Computed values

Crystal  Case  Method  Remark  Result
P at the Σ5 (210)[001] symmetric tilt grain boundary in bcc W  one solute atom per 0.90 nm²  DFT (PBEsol)  only its sign in r2SCAN was checked against measurements; may depend strongly on the coverage  Rice-Wang change in the work of separation per solute atom (negative if embrittling) (solute left where the cleavage finds it) -0.82 eV
Mg at the Mo(110)/TiN(111) coincidence interface with N-terminated TiN  solute coverage 1 atom per 0.98 nm², 14:13 coincidence cell, 0.8° rotation, TiN strained 0.2% and -2.7%  DFT (r2SCAN)  this method missed its lab check; an idealized interface, with no sites tried inside the TiN; the fracture surfaces are metastable  Rice-Wang change in the work of separation per solute atom (negative if embrittling) (solute on the Mo fracture surface) -0.69 eV; change in the work of separation per area (solute on the Mo fracture surface) -0.11 J/m²
fcc Cu symmetric tilt Σ5 (210)/[001] GB with V solute  solute coverage of one atom per 0.86 nm²  DFT (r2SCAN)  only its sign was checked against measurements  Rice-Wang change in the work of separation per solute atom (negative if embrittling) (solute left where the cleavage finds it) 0.38 eV; change in the work of separation per area (solute left where the cleavage finds it) 0.07 J/m²